Simulation summary

amorphous Ba0.7Sc0.3O1.15 on GaN by dielectric-dependent PBE0 (remark: a learned potential made the glass) => theoretical electronic band gap of the insulating layer 4.460 eV
HfO1.71N0.19 on top of ML MoS2 by dielectric-dependent PBE0 (remark: a learned potential made the glass; this method failed its lab check) => theoretical electronic band gap of the insulating layer 5.295 eV
Al0.9Si0.1N1.03 on top of InAlAs2 by dielectric-dependent PBE0 (remark: a learned potential made the glass; this method failed its lab check) => theoretical electronic band gap of the insulating layer 3.736 eV
amorphous Al0.8Sc0.2O1.5 on Si by dielectric-dependent PBE0 (remark: a learned potential made the glass; this method failed its lab check) => theoretical electronic band gap of the insulating layer 6.983 eV
Si0.8Al0.2O0.42N0.99 on top of GaN by dielectric-dependent PBE0 (remark: a learned potential made the glass) => theoretical electronic band gap of the insulating layer 5.499 eV
Y0.8Ti0.2O1.6 on top of 4H-SiC by dielectric-dependent PBE0 (remark: a learned potential made the glass) => theoretical electronic band gap of the insulating layer 5.506 eV
amorphous B1O0.6N0.6 on 4H-SiC by dielectric-dependent PBE0 (remark: a learned potential made the glass) => theoretical electronic band gap of the insulating layer 6.899 eV
amorphous La0.7Be0.3O1.35 on 4H-SiC by dielectric-dependent PBE0 (remark: a learned potential made the glass) => theoretical electronic band gap of the insulating layer 5.672 eV
Ga0.6Si0.4O1.03N0.44 on top of GaN by dielectric-dependent PBE0 (remark: a learned potential made the glass) => theoretical electronic band gap of the insulating layer 4.828 eV
Al0.8Y0.2O1.29N0.14 on top of AlGaAs2 by dielectric-dependent PBE0 (remark: a learned potential made the glass; this method failed its lab check) => theoretical electronic band gap of the insulating layer 6.094 eV
amorphous Si0.8Ga0.2O1.9 on InAs by dielectric-dependent PBE0 (remark: a learned potential made the glass; this method failed its lab check) => theoretical electronic band gap of the insulating layer 8.219 eV
Be2Pr2O5 on top of GaN by dielectric-dependent PBE0 (remark: a learned potential made the glass; 4f levels left out) => theoretical electronic band gap of the insulating layer 5.930 eV
TiO2 on top of Ga2AsSb by dielectric-dependent PBE0 (remark: a learned potential made the glass; this method failed its lab check) => theoretical electronic band gap of the insulating layer 4.660 eV
Ta0.7La0.3O2.2 on top of 4H-SiC by dielectric-dependent PBE0 (remark: a learned potential made the glass) => theoretical electronic band gap of the insulating layer 5.723 eV
SnO2 on top of Si by dielectric-dependent PBE0 (remark: a learned potential made the glass; this method failed its lab check) => theoretical electronic band gap of the insulating layer 2.889 eV
Hf0.5Si0.5O1.22N0.52 on top of GaN by dielectric-dependent PBE0 (remark: a learned potential made the glass) => theoretical electronic band gap of the insulating layer 5.486 eV